Computed values

Within r2SCAN+rVV10, the reaction Si-N + H2 → Si-H + H-N of one molecule with one Si-N bond in amorphous Hf2Si2O5N2 (at one 1.74 Å bond picked as typical, with the attacked Si bonded to 1 O and 3 N, and the leaving N to 2 Si and 1 Hf at angles of 91° and 138° to the bond, in the product) (remark: a learned potential made the glass; the attacked bond doesn't fully break) is found to have a distance between the attacked Si and the leaving N of 2.05 Å, a distance from the molecule-derived attacking H to the attacked Si site of 1.49 Å, a d(H_attacking–H_transferred) of 3.29 Å and a separation between the departing nitrogen and the hydrogen being transferred of 1.03 Å.